Calculated properties

* Fe₂Co₃PtNi₂ (Pmmm, orthorhombic): r²SCAN total magnetic moment per atom 1.62 μ_B/atom
* V2O2ClBr, sheet: GGA-PBEsol total magnetic moment per atom 0.67 μ_B/atom
* Ni₃Ga (Pm3̄m, cubic): DFT-LDA total magnetic moment per atom 0.17 μ_B/atom [observed: Ni3Ga (Pm-3m): saturation moment per atom 0.122 μB (doped with 1 at.% Fe; printed per Fe atom, magnetization)]
* TiCoCuNi (P4mm, tetragonal): r2SCAN+rVV10 total magnetic moment per atom 0.14 μ_B/atom